Calculated properties

Ta2WC3 (space group C2/m), at 10 GPa
functional: GGA-PBE
electronic density of states near the Fermi level (within about 0.4 eV): 0.346 states/eV per atom

NbMoAl10 (space group P312)
functional: vdW-DF-cx
remark: doubtful
electronic density of states near the Fermi level (within about 0.4 eV): 0.325 states/eV per atom

TiHf2NbO8 (space group P2), +1.5% uniaxial strain along [010], other dimensions held
functional: r²SCAN
remark: doubtful: the average over energy may be far from the value at the Fermi level itself, and can even change the other way
electronic density of states near the Fermi level (within about 0.4 eV): 0.222 states/eV per atom
spin polarisation of the electronic states near the Fermi level: 82.07 %

GaSn11 (space group Cm)
functional: PBE+D3(BJ)
electronic density of states near the Fermi level (within about 0.4 eV): 0.458 states/eV per atom

Mn3AlC (space group Pm-3m), spins ferromagnetic
functional: WC
electronic density of states near the Fermi level (within about 0.4 eV): 0.862 states/eV per atom
spin polarisation of the electronic states near the Fermi level: -31.77 %
largest on-site spin moment: 1.367 Bohr magnetons
experiment: Mn3AlC (perovskite type, Pm-3m): ordered moment 1.25 μB (for Mn)

BiSbTe4 (space group Pmn21)
functional: PBE+D3(BJ)
electronic density of states near the Fermi level (within about 0.4 eV): 0.694 states/eV per atom

Pd8In3Sn (space group P-6m2), at 8 GPa
functional: SCAN
electronic density of states near the Fermi level (within about 0.4 eV): 0.344 states/eV per atom

CrTiNbN3 (space group P3m1), -3% biaxial strain in the (0001) plane
functional: GGA-PBE
remark: doubtful
electronic density of states near the Fermi level (within about 0.4 eV): 0.445 states/eV per atom
energy difference ΔE with respect to the unstrained lattice: 27.34 meV/atom

HfSeTe (space group P3m1)
functional: optB86b-vdW
electronic density of states near the Fermi level (within about 0.4 eV): 0.208 states/eV per atom

Zr2Ti2Pt3Si5 (space group C2)
functional: r²SCAN
electronic density of states near the Fermi level (within about 0.4 eV): 0.571 states/eV per atom

TiWNb2Co8 (space group P3m1)
functional: GGA-PBE
electronic density of states near the Fermi level (within about 0.4 eV): 1.466 states/eV per atom
spin polarisation of the electronic states near the Fermi level: -3.70 %
largest on-site spin moment: 0.397 Bohr magnetons

SnSi2 (space group P1), on the lattice of GeSi2
functional: GGA-PBE
electronic density of states near the Fermi level (within about 0.4 eV): 0.085 states/eV per atom